With MS-B86bl, we obtain for ScSiIO6 (P312) a volume of 10.9 Å³/atom.